rev-vdW-DF2 gives gaseous Ni(C4H10O2PS2)2 (C4H10O2PS2 has SMILES CCOP(=S)([S-])OCC) (from the crystal structure (P21/c, Z = 2, primitive cell)) a lowest harmonic vibrational frequency of 8 cm-1.